Computed values

Crystal	Symmetry	System	Theory	Remark	Result	measured
Cs2RbMnO4	Imm2	(100) surface, 9.4 Å film	hybrid DFT (HSE06)	-	largest single-site spin moment (m_max) 1.648 Bohr magnetons	-
AlLa3MnS7	P6_3	-	DFT (r2SCAN)	not the ground state	largest single-site spin moment (m_max) 4.403 Bohr magnetons	-
F2NpO2	R-3m	-	rVV10+SOC	doubtful: differences from other cells or methods may come from unequal k-meshes, smearings or other settings	largest single-site spin moment (m_max) 0.846 Bohr magnetons; largest magnitude of the atomic orbital moment μ_L 0.561 Bohr magnetons	-
c-Zr3N4	I-43d	Ni substituting for Zr, 1 in 12	PBEsol+U	-	largest single-site spin moment (m_max) 0.000 Bohr magnetons	-
H3NaO2	Pbca	neutral H vacancy (site 3 of 3), 48-atom supercell	r²SCAN+D3(BJ)	doubtful: differences from other cells or methods may come from unequal k-meshes, smearings or other settings	largest single-site spin moment (m_max) 0.273 Bohr magnetons	-
Cu3K2O12Se4	P-1	-	BEEF-vdW	-	largest single-site spin moment (m_max) 0.629 Bohr magnetons	-
Na2ScCrSe4	P2/m	-	r²SCAN+rVV10	-	largest single-site spin moment (m_max) 3.088 Bohr magnetons	-
La3LuO6	Pm	neutral La vacancy (site 2 of 3), 30-atom cell	DFT (r2SCAN)	-	largest single-site spin moment (m_max) 0.658 Bohr magnetons	-
MgO10P2V2	C2/m	-	DFT (r2SCAN)	-	largest single-site spin moment (m_max) 0.788 Bohr magnetons	-
(100)-oriented Cu2MnS4Si surface	I-42m	d_slab = 7.9 Å	DFT (r2SCAN)	-	largest single-site spin moment (m_max) 4.265 Bohr magnetons	-
Mn2NiO8	-	sheet	DFT (r2SCAN)	-	largest single-site spin moment (m_max) 1.514 Bohr magnetons	-
ilmenite (FeO3Ti)	-	-	hybrid DFT (HSE06)	-	largest single-site spin moment (m_max) 3.682 Bohr magnetons	ordered moment 4 μB (for Fe, approximate, neutron diffraction)
AlCsF4H4O2	C2/c	neutral H vacancy (site 2 of 2), 24-atom supercell	HSE06+SOC	doubtful: differences from other cells or methods may come from unequal k-meshes, smearings or other settings	largest single-site spin moment (m_max) 0.761 Bohr magnetons	-
(110)-oriented Ba2BiFeO6 surface	Fm-3m	d_slab = 8.7 Å	DFT-PBEsol	not the ground state	largest single-site spin moment (m_max) 3.691 Bohr magnetons	-
Cs4CuKO2Se	P4/mmm	neutral Cu-on-Se antisite, 36-atom supercell	DD-r²SCANH	-	largest single-site spin moment (m_max) 0.123 Bohr magnetons	-
O4PuSr	R-3m	-	LDA+U	-	largest single-site spin moment (m_max) 2.496 Bohr magnetons	-